DFT results

crystal  case  functional  remark  result
single gas-phase pair of neutral P and In atoms  lowest electronic state found, relative to the separate atoms  scalar-relativistic ωB97M-V  not checked against measurements  interatomic potential at 0.6 Å 795.9 eV; interatomic potential at 0.7 Å 487.6 eV; interatomic potential at 0.8 Å 293.4 eV; interatomic potential at 0.9 Å 178.5 eV; interatomic potential at 1 Å 111.6 eV; interatomic potential at 1.1 Å 71.71 eV
single gas-phase pair of neutral Mo and Cs atoms  lowest electronic state found, relative to the separate atoms  scalar-relativistic MP2  not checked against measurements; less sure, as one determinant describes the pair poorly  interatomic potential at 2 Å 5.230 eV; interatomic potential at 2.4 Å 1.354 eV; interatomic potential at 2.6 Å 0.635 eV; interatomic potential at 2.8 Å 0.169 eV; interatomic potential at 3 Å -0.133 eV
single gas-phase pair of neutral Ca and Ir atoms  lowest electronic state found, relative to the separate atoms  scalar-relativistic Hartree-Fock  not checked against measurements  interatomic potential at 0.7 Å 665.0 eV; interatomic potential at 0.8 Å 390.4 eV; interatomic potential at 0.9 Å 234.2 eV
single gas-phase pair of neutral Kr and Mo atoms  lowest electronic state found, relative to the separate atoms  scalar-relativistic r2SCAN  not checked against measurements  interatomic potential at 0.3 Å 9430.2 eV; interatomic potential at 0.35 Å 6290.6 eV; interatomic potential at 0.4 Å 4411.4 eV; interatomic potential at 0.45 Å 3211.2 eV; interatomic potential at 0.5 Å 2297.0 eV; interatomic potential at 0.6 Å 1243.4 eV
an isolated pair of neutral K and Cd atoms  lowest electronic state found, relative to the separate atoms  scalar-relativistic MP2  not checked against measurements  interatomic potential at 0.3 Å 6361.5 eV; interatomic potential at 0.35 Å 4302.9 eV; interatomic potential at 0.4 Å 3014.9 eV; interatomic potential at 0.45 Å 2185.1 eV; interatomic potential at 0.5 Å 1626.4 eV; interatomic potential at 0.6 Å 955.7 eV
single gas-phase pair of neutral H and Na atoms  lowest electronic state found, relative to the separate atoms  scalar-relativistic Hartree-Fock  not checked against measurements  interatomic potential at 0.05 Å 2339.2 eV; interatomic potential at 0.07 Å 1511.2 eV; interatomic potential at 0.1 Å 920.5 eV; interatomic potential at 0.125 Å 657.5 eV; interatomic potential at 0.15 Å 488.6 eV; interatomic potential at 0.2 Å 289.6 eV
single gas-phase pair of neutral F and Tc atoms  lowest electronic state found, relative to the separate atoms  scalar-relativistic MP2  not checked against measurements  interatomic potential at 0.7 Å 231.2 eV; interatomic potential at 0.8 Å 130.0 eV; interatomic potential at 0.9 Å 75.35 eV; interatomic potential at 1 Å 44.24 eV; interatomic potential at 1.1 Å 25.51 eV; interatomic potential at 1.2 Å 13.91 eV
single gas-phase pair of neutral Be and Ar atoms  lowest electronic state found, relative to the separate atoms  scalar-relativistic ωB97M-V  not checked against measurements  interatomic potential at 0.7 Å 98.64 eV; interatomic potential at 0.8 Å 66.93 eV; interatomic potential at 0.9 Å 44.68 eV; interatomic potential at 1 Å 29.43 eV; interatomic potential at 1.1 Å 19.35 eV; interatomic potential at 1.2 Å 12.84 eV